First-principles data

rhombohedral Zr₂WTi₂C₅ (R3m, #160), R3m site ordering, fraction of unlike pairs = 12% by PET-MAD-S 1.6 (machine-learned potential) => bulk modulus 240 GPa
orthorhombic InGa₂Al₄P₇ (Imm2, #44) by PET-OMAD-S (machine-learned potential) => bulk modulus 79 GPa
rhombohedral LiYbTe₂ (R-3m, #166) by PET-OMat-S (machine-learned potential) => V/N 28 Å³/atom
tetragonal Sc₄FeIr (P4/mmm, #123) by PBEsol+SOC => density of states within about 0.2 eV of the Fermi energy 0.695 states/eV per atom
trigonal SnMo₂S₂Se₄ (P3m1, #156) by OFR2 => density of states within about 0.2 eV of the Fermi energy 0.283 states/eV per atom
orthorhombic W₃TaSi₈ (Cmmm, #65) by r²SCAN => enthalpy of formation -0.3 eV atom⁻¹
tetragonal Fe₃PtNi₁₂ (P4/mmm, #123) by HSE06 => calculated band gap E_g 0.0 eV
monoclinic In₄Pd₆SnPb (C2/m, #12) by PET-OMat-S (machine-learned potential) (remark: without LO-TO splitting) => ω_max(Γ) 163 cm⁻¹
tetragonal VMo₂ (I4/mmm, #139) by MS0 => enthalpy of formation -0.2 eV atom⁻¹
cubic LiMgAl₄ (F-43m, #216) by PBEsol (remark: doubtful) => density of states within about 0.2 eV of the Fermi energy 0.567 states/eV per atom
Rh5Ni (P-3m1) by r²SCAN (remark: doubtful: it includes the strain energy of another functional's geometry) => enthalpy of formation 0.0 eV atom⁻¹
orthorhombic CoPt₅ (Amm2, #38) by r²SCAN => enthalpy of formation 0.0 eV atom⁻¹